Computed values

| Crystal | Symmetry | System | Functional | Remark | Result |
|---|---|---|---|---|---|
| Ge | P43212 | - | HSE | - | calculated direct gap Eg,dir 0.993 eV |
| CdPb3S3Te | #47 | - | GGA-PBEsol | doubtful: the cell and its end members may not have kept one structure | Pb3CdS4–Pb3CdTe4 mixing energy (Pmmm endmembers as reference) 69.55 meV atom⁻¹ |
| AgAuCs4Cu2 | #25 | - | GGA-PBEsol | doubtful: the cell and its end members may not have kept one structure | Cs4Au3Ag–Cs4Cu3Ag mixing energy (Pmm2 endmembers as reference) -15.93 meV atom⁻¹ |
| ordered Sr0.25Ca0.75S | #123 | - | DFT-LDA | - | bulk modulus B0 65 GPa |
| AlAuZn2 | #119 | on the lattice of CuZn2Al | HSE | - | calculated band-gap energy 0.00 eV |
| RuNi3Si8 | Pm-3m | +2.4% biaxial strain in the (001) plane, other dimensions held | GGA-PBEsol | - | ρ(300 K) 14.6 μΩ cm |
| Cu2S2SiTe2Zn | #5 | +1.5% biaxial strain in the (001) plane, other dimensions held | PET-MAD-S 1.6 (machine-learned potential) | without LO-TO splitting | top zone-centre optical mode 419 cm-1 |
| CoIrSi2Sr | #119 | - | HSE | - | DOS near EF (about ±0.2 eV) 0.207 states/eV per atom; GH 80.97 GPa; Young's modulus (Voigt–Reuss–Hill average) 189.0 GPa; C11 263.8 GPa; C12 70.65 GPa; C13 52.38 GPa |